Formula	Symmetry	System	Theory	Work function Φ [eV]
Ga3 Mg1 Sc5(0001) slab	P63/mcm, #193	-	r²SCAN	3.01
CaLaIn	P63/mmc	(11-20) surface	r²SCAN	3.24
Au5 K3 Pb1(011) slab	Imma, #74	-	r²SCAN	2.87
Hf1 In1 N1 Ti1(10-13) slab	P-3m1, #164	-	r²SCAN	4.01
chromium arsenide(10-10) slab	P63/mmc, #194	-	r²SCAN	5.29
B4 Sc1(221) slab	P4/mbm, #127	-	DFT-LDA	4.48
Ta3Sb	Pm-3n	(310) surface	r²SCAN	3.99
Ag8Al3	C2/m	(20-5) surface	r²SCAN	4.34
Ti2TaMo2	R-3m	(10-14) surface	r²SCAN	3.59
Rh2VSn	I4/mmm	(111) surface	r²SCAN	4.21
Ir2 La1 Ti2(001) slab	I4/mmm, #139	-	r²SCAN	2.80
Ge4 Mg4 Sr3(121) slab	Immm, #71	-	r²SCAN	3.51
N2 Si1 Y3(10-10) slab	P63/mmc, #194	-	r²SCAN	2.50
Heusler Fe2MnGe(110) slab	-	-	r²SCAN	4.43
Fe3 In1 Sn2(10-10) slab	P6/mmm, #191	-	r²SCAN	4.42
ThSi2	I41/amd	(107) surface	GGA-PBEsol	3.81